{"formula": "tetragonal Cs4CaF5", "sg": "#87", "xc": "SevenNet-l3i5 (machine-learned potential)", "elastic stiffness constant C44 [GPa]": 9.09, "isotropic Poisson ratio (VRH)": 0.319, "longitudinal wave velocity of the polycrystalline aggregate [km s⁻¹]": 2.475, "polycrystalline transverse sound velocity [km s⁻¹]": 1.277, "elastic Debye temperature θD [K]": 137.5}
{"formula": "orthorhombic ReFeP", "sg": "#62", "case": "(0 1 0) slab, film thickness 7.5 Å", "xc": "HSE06 hybrid DFT", "remark": "doubtful", "work function Φ [eV]": 4.76}
{"formula": "rhombohedral SmOF", "sg": "#166", "case": "(0001) slab, film thickness 12.8 Å", "xc": "DFT (PBEsol)", "net magnetic moment μ [μB per atom]": 1.67}
{"formula": "hexagonal Zr3O", "sg": "#182", "case": "Cr-on-Zr substitution (Cr_Zr), site fraction 1/18", "xc": "DFT-LDA", "density of states N(E) averaged over approximately EF ± 0.4 eV [states/eV per atom]": 0.750, "spin polarization near the Fermi level [%]": 3.31, "total spin moment per cell [Bohr magnetons]": 2.558, "maximum local spin moment [Bohr magnetons]": 3.203}